Simulation summary

Calculations on trigonal MgHgZnSe$_3$ in P3m1 (biaxially strained by -3% in the (11$\bar{2}$0) plane) with DFT-HSE06 yield a wavenumber of the lowest-lying optical phonon at the Brillouin zone centre (negative if imaginary) of 28.49 cm^-1.
Calculations on monoclinic Bi$_3$SbS$_3$Te$_3$ in Pm (-2.4% [010] uniaxial strain, lateral dimensions fixed) with ωB97X yield a theoretical E$_g$ of 4.76 eV.
With r²SCAN+D4, we obtain for trigonal RbSrTlCl6 in P312 (remark: without LO-TO splitting) a highest-frequency Γ mode without LO–TO splitting of 244 cm^-1.
Calculations on trigonal BeZnS$_2$ in P3m1 with DFT-PBEsol yield an effective mass of electrons of 0.46 m_0.